First-principles data

compound  case  theory  remark  initial-state O 1s binding energy relative to the average for oxygen in the defect-free film [eV]  initial-state O 1s core-level binding energy shift relative to the same atom in the defect-free structure [eV]
amorphous InGaZnO4  O atom (bonded to 2 In, 1 Ga and 1 Zn; 3.34 Å from the defect) at interstitial H (charge -1; as H on metal; nearest metals Ga at 1.6 Å, Zn at 1.7 Å, In at 2.9 Å, Zn at 3.0 Å and Zn at 3.5 Å)  r²SCAN  not checked against measurements; a learned potential made the glass; usually not the lowest form at this charge; includes a lasting rearrangement of the glass; without the cell's charged background, about 0.2 eV higher per unit of positive charge; with the core hole its sign may differ  -0.02  0.01